Simulation summary

La3ZnO (Imma), neutral La vacancy (13-fold site), 30-atom cell | r2SCAN+rVV10 (remark: doubtful: a label or description may not fit the structure that was computed) | density of states within about 0.4 eV of the Fermi energy: 0.726 states/eV per atom
YRhAuAg (Pmmm, no. 47), Au-site Hg, site fraction 1/8 | DFT-HSE06 (remark: doubtful) | density of states within about 0.4 eV of the Fermi energy: 0.249 states/eV per atom
SrMgCu2P2 (C2/m) | DFT-r2SCAN | density of states within about 0.4 eV of the Fermi energy: 0.074 states/eV per atom
IrB (P-6m2, no. 187), B-site C, site fraction 1/18 | r2SCAN+SOC | density of states within about 0.4 eV of the Fermi energy: 0.314 states/eV per atom
Ti4Co7Ge6 (Im-3m), Si substituting for Ge, 1 in 12 | r2SCAN+rVV10 | density of states within about 0.4 eV of the Fermi energy: 0.729 states/eV per atom
HfRhP (P31m, no. 157), neutral Hf-on-Rh antisite defect, 27 atoms/cell | SG4 | density of states within about 0.4 eV of the Fermi energy: 0.470 states/eV per atom
CuCd6InO8 (P-42m, no. 111), Cd-site Na (site 3 of 3), site fraction 1/12 | r2SCAN+D4 | density of states within about 0.4 eV of the Fermi energy: 0.123 states/eV per atom | spin polarisation in the vicinity of the Fermi level: -66.54 % | total spin moment per cell: 1.752 μB | largest local magnetic moment (spin contribution): 0.598 μB
Sc4NiCu2Ga (R-3m, no. 166), neutral Ga vacancy, 32 atoms/cell | r2SCAN+rVV10 | density of states within about 0.4 eV of the Fermi energy: 0.652 states/eV per atom
La6Ge2AsTe3 (P-1, no. 2) | r2SCAN+D3(BJ) | density of states within about 0.4 eV of the Fermi energy: 0.262 states/eV per atom
PtAgF4 (Fmmm, no. 69) | DFT-HSE06 (remark: doubtful: the cells may be in different spin or electronic states, so their differences needn't come from the stated change) | density of states within about 0.4 eV of the Fermi energy: 0.335 states/eV per atom
Ca2CuZn4Si3 (C222) | vdW-DF-cx | density of states within about 0.4 eV of the Fermi energy: 0.276 states/eV per atom
HfTi5N5 (P-1, no. 2) | GAM | density of states within about 0.4 eV of the Fermi energy: 0.493 states/eV per atom
PtPdAgAl (P4mm, no. 99), Al-site Ge, site fraction 1/8 | DFT-PBEsol | density of states within about 0.4 eV of the Fermi energy: 0.272 states/eV per atom
Ta2Si3Ge (Amm2, no. 38) | DFT-r2SCAN | density of states within about 0.4 eV of the Fermi energy: 0.262 states/eV per atom | energy of mixing ΔE_mix (reference states: TaGe2 and TaSi2, both in space group I4/mmm): 16.38 meV atom⁻¹
YAgAl2 (C2/m, no. 12) | DFT-r2SCAN | density of states within about 0.4 eV of the Fermi energy: 0.484 states/eV per atom
Zr4CoP (P4/mcc, no. 124), Co-site Al, site fraction 1/4 | DFT (LDA) | density of states within about 0.4 eV of the Fermi energy: 1.000 states/eV per atom
TaNbAgS4, isolated sheet | DFT-HSE06 | density of states within about 0.4 eV of the Fermi energy: 0.325 states/eV per atom
SrMg2Au (Cmcm, no. 63), Sr-site K, site fraction 1/8 | DFT-HSE06 | density of states within about 0.4 eV of the Fermi energy: 0.462 states/eV per atom
WMo3Ge5Si3 (P4mm, no. 99), neutral Si-on-Mo antisite defect (next to 9 Ge and 1 Si), 48 atoms/cell | DFT-r2SCAN | density of states within about 0.4 eV of the Fermi energy: 0.223 states/eV per atom
HfTiGe (P4/nmm, no. 129), Hf-site Nb, site fraction 1/8 | TM | density of states within about 0.4 eV of the Fermi energy: 0.746 states/eV per atom
VMoN2 (P-6m2), Sb substituting for V, 1 in 9 | HISS | density of states within about 0.4 eV of the Fermi energy: 0.322 states/eV per atom
Ti5V8 (R-3m, no. 166) | DFT-r2SCAN | density of states within about 0.4 eV of the Fermi energy: 1.640 states/eV per atom
rhombohedral Sb (R-3m, no. 166), substitutional Ti, site fraction 1/32 | BEEF-vdW | density of states within about 0.4 eV of the Fermi energy: 0.447 states/eV per atom
YZr2Zn9 (C2/m, no. 12), Zr-site Nb, site fraction 1/6 | BLYP | density of states within about 0.4 eV of the Fermi energy: 0.662 states/eV per atom